DFT results

We ran r²SCAN on orthorhombic ReRuOsB6 (031) in Amm2, No. 38 and found that its surface formation energy is 2.83 J/m^2.
We ran r²SCAN on tetragonal Mn3Al5 (001) in I4/mmm, No. 139 and found that its surface formation energy is 1.58 J/m^2.
We ran r²SCAN on the (100) surface of half-Heusler LuPtSb in F-43m and found that its surface formation energy is 1.31 J/m^2.
When the (010) surface of TiRu7O16 in Immm is calculated with r²SCAN, the surface formation energy is 1.19 J/m^2.
We ran r2SCAN+rVV10 on trigonal Mg2InSbTe2 (01-13) in P3m1, No. 156 and found that its surface formation energy is 0.55 J/m^2.
We ran r²SCAN on cubic LuZrPd6 (111) in Fm-3m, No. 225 and found that its surface formation energy is 1.77 J/m^2.
We ran PBEsol on the (01-18) surface of Po2Te3 in R-3m and found that its surface formation energy is 0.24 J/m^2.
When orthorhombic Cs2NiTe2 (110) in Cmmm, No. 65 (no spin) is calculated with r2SCAN+rVV10, the surface formation energy is 0.30 J/m^2.
We ran r²SCAN on rhombohedral Co4Sn3Sb6S3 (02-21) in R-3, No. 148 (no spin) and found that its surface formation energy is 0.89 J/m^2.
We ran PBEsol on 413 MAX phase AlTi4N3 (10-12) and found that its surface formation energy is 2.23 J/m^2.
We ran r²SCAN on monoclinic AgCu2Sc3Se6 (201) in C2/m, No. 12 and found that its surface formation energy is 0.44 J/m^2.
When tetragonal TiIrSbO6 (110) in P4_2nm, No. 102 is calculated with r²SCAN, the surface formation energy is 1.24 J/m^2.